Simulation summary

AgNiS₂ (R-3m, No. 166) by r2SCAN -> absorptive part of the interband relative permittivity at 0.5 eV 24, absorptive part of the interband relative permittivity at 0.75 eV 7.6, absorptive part of the interband relative permittivity at 1 eV 8.5, absorptive part of the interband relative permittivity at 1.25 eV 18, absorptive part of the interband relative permittivity at 1.5 eV 8.6, absorptive part of the interband relative permittivity at 2 eV 8.8
NiPt₂ (Cmcm, No. 63) by r2SCAN -> average interband ε₂ between 800 and 2500 nm 74
Ca₃O₁₄Ru₄Sr₃ (P1, No. 1) by r2SCAN -> bulk modulus 162 GPa
Ag₈Sc (I4/mmm, No. 139) by r2SCAN (remark: metallic, and in good metals electrons carry most of the heat) -> bulk/shear modulus ratio 3.76, longitudinal wave speed c_L 3.78 km/s, shear wave velocity 1.67 km/s, average sound velocity 1.89 km/s, characteristic Debye temperature Θ 216 K, minimum lattice thermal conductivity 0.58 W/m-K
NiPt₂Sc₂Zn (Ibam, No. 72) by r2SCAN -> absorptive part of the interband relative permittivity at 3 eV 12, absorptive part of the interband relative permittivity at 5 eV 8.6
Fe₂O₇Sc₂ (Fd-3m, No. 227) by r2SCAN+U -> absorptive part of the interband relative permittivity at 3 eV 3.8, absorptive part of the interband relative permittivity at 5 eV 4.1
scheelite-type AgTcO4 (I41/a) by r2SCAN -> electron density-of-states effective mass 2.1 m_0, N_c at 300 K 7.7e+19 cm⁻³, energy separation between the two lowest conduction bands 0.24 eV, m_h* 3.0 m_0, m*_DOS,h 10 m_0, effective density of states at the valence band edge at 300 K 8.3e+20 cm⁻³
Cu₂Se₄SiZn (Pmn2₁, No. 31) by r2SCAN -> elastic stiffness C44 27.0 GPa, elastic stiffness C55 26.4 GPa, elastic stiffness C66 29.4 GPa
Cs2KScSb2 (Ibam) by r2SCAN+rVV10 -> zz component of the Sb electric-field-gradient tensor in its principal axis system 5.62 ×10²¹ V/m², EFG asymmetry parameter η at the Sb site 0.33, abs(C_Q) for Sb 73.8 MHz, max. NQR freq. (Sb) 21.7 MHz
CdBO2(OH) (P21/c) by r2SCAN -> zz component of the Cd electric-field-gradient tensor in its principal axis system -3.35 ×10²¹ V/m², EFG asymmetry parameter η at the Cd site 0.77, zz component of the H electric-field-gradient tensor in its principal axis system 2.35 ×10²¹ V/m², EFG asymmetry parameter η at the H site 0.14, abs(C_Q) for H 0.163 MHz, max. NQR freq. (H) 0.128 MHz
ClCs₂HS (P4/nmm, No. 129) by r2SCAN+rVV10 -> effective mass of electrons in the (001) plane 0.84 m_0, electron effective mass m_e* along the c direction 0.30 m_0
RuSrY₃ (Pmma, No. 51) by r2SCAN -> Sr magnetic moment 0.11 μB, Ru magnetic moment -0.05 μB
FeIr5Al6 (Cmmm) by r2SCAN -> elastic stiffness C44 148 GPa, elastic stiffness C55 149 GPa, elastic stiffness C66 142 GPa
CaIn₂Mg₂ (I4/mmm, No. 139) by r2SCAN -> absorption cross section per particle volume (C_abs/V) for a small sphere immersed in water, 400 to 700 nm 18 μm²/μm³, absorption cross section per particle volume (C_abs/V) for a small sphere immersed in water, 700 to 1350 nm 5.4 μm²/μm³
Cs₂F₆RbY (Fm-3m, No. 225) by r2SCAN shifted to the HSE06 gap -> n(0) 1.46, ion-clamped dielectric constant 2.14, refractive index n (λ = 589 nm) 1.47, Abbe coefficient 87, direct optical absorption onset E_onset at 1 μm⁻¹ 8.50 eV, computed energy difference ΔE (absorption onset minus band gap) 0.08 eV
F₆GaGd (R-3, No. 148) by r2SCAN -> zz component of the Gd electric-field-gradient tensor in its principal axis system -1.87 ×10²¹ V/m², EFG asymmetry parameter η at the Gd site 0.00, abs(C_Q) for Gd 57.5 MHz, max. NQR freq. (Gd) 28.7 MHz, zz component of the Ga electric-field-gradient tensor in its principal axis system -0.32 ×10²¹ V/m², EFG asymmetry parameter η at the Ga site 0.00